formula & symmetry & system & method & remark & result \\
\hline
defect chalcopyrite CdGa₂Te₄ & - & neutral Te vacancy, 35-atom cell & PBE+D3(BJ) & - & computed largest gap near EF 0.871 eV; computed energy of the lowest unoccupied state relative to the highest occupied state 0.871 eV \\
O₄SiTi(100) slab & Cmmm, no. 65 & 9.4 Å film & PET-OMat-S (machine-learned potential) & - & surface energy σ 0.74 J/m^2 \\
HfZrO4 & I-4m2 & (100) surface, 4.0 Å film & vdW-DF-C09 & doubtful: it includes the strain energy of another functional's geometry & surface energy σ 1.10 J/m^2 \\
Mo2S3Te & Cm & - & HSE06@PBE & - & computed smallest direct gap 1.810 eV \\
ordered Na₀.₅Li₀.₅TaO₃ & R3, no. 146 & - & DFT-PBEsol & - & hole effective mass (harmonic mean over directions) 2.422 m_e; modulus of rigidity (Hill average) 81.85 GPa; Young's modulus (Voigt–Reuss–Hill average) 200.4 GPa; c11 228.5 GPa; c12 45.74 GPa; c13 76.12 GPa \\
GeSb₂Se₂Te₂ & R3̄m, no. 166 & neutral antisite Se on the Te sublattice, 28-atom cell & LAK & doubtful: the cells may differ in a second way, such as a distortion that only some of them made, so their differences needn't come from the stated change & N(E) within ~0.4 eV of EF 0.256 states/eV per atom \\
BeGaTa₃ & C2/m, no. 12 & - & DFT-PBEsol & - & N(E) within ~0.4 eV of EF 0.517 states/eV per atom \\
Al₅GaN₆(101̄0) slab & P31m, no. 157 & 4.7 Å film & DFT-PBEsol & - & ionisation energy 5.46 eV \\